First-principles data

| Compound | Symmetry | System | Method | Result |
|---|---|---|---|---|
| PbBrI | R$\bar{3}$m | (0001) biaxial strain, ε = -2% | DFT-LDA | energy relative to the unstrained structure 2.921 meV atom⁻¹; mean biaxial stress (tension positive) -0.673 GPa |
| B7NP6 | I-4m2 | - | DFT (PBEsol) | directionally averaged hole effective mass (harmonic mean) 0.315 m_e; polycrystalline shear modulus in the Voigt-Reuss-Hill approximation 139.2 GPa; Young's modulus (Voigt–Reuss–Hill average) 333.0 GPa; elastic tensor component C$_{11}$ 421.2 GPa; elastic tensor component C$_{12}$ 32.69 GPa |
| V2Pt3Zn | P4/mmm | +0.75% uniaxial strain along [001] | r2SCAN meta-GGA | mean atomic volume 14.1 Å³ per atom |
| Na$_6$K$_3$As$_2$P | Immm | - | r2SCAN meta-GGA | ρ$_{calc}$ 2.501 g/cc; ⟨d$_{NN}$⟩ 3.129 Å; unit cell dimension a 5.151 Å; b lattice parameter 7.280 Å; c lattice constant 15.44 Å; mean bond length at the P site for 8-fold coordination 3.119 Å |
| Mn$_2$YGeSi | I4mm | - | DFT (PBEsol) | mean atomic volume 15.6 Å³ per atom |
| SnTiSiGeO7 | P1 | - | DFT (PBEsol) | directionally averaged hole effective mass (harmonic mean) 1.485 m_e; polycrystalline shear modulus in the Voigt-Reuss-Hill approximation 57.04 GPa; Young's modulus (Voigt–Reuss–Hill average) 145.4 GPa; polycrystalline Poisson's ratio ν (Hill average) 0.275; longitudinal sound speed in the polycrystalline material 6.247 km s⁻¹ |
| Pb$_2$BaTe$_3$ | P$\bar{3}$m1 | using the BaSn$_2$Te$_3$ cell parameters | HSE06 hybrid DFT | frequency of the lowest Γ-point optical mode (negative values denote imaginary frequencies) 42.69 cm^-1 |
| VBa$_2$O$_4$ | I4/mmm | (100) biaxial strain, ε = +3% | DFT (PBEsol) | magnetic moment per atom 0.11 μB per atom |